Computed values

Formula	Symmetry	Method	Volume [Å³ per atom]
Li2CaMgCl6	R3	optB88-vdW	21.7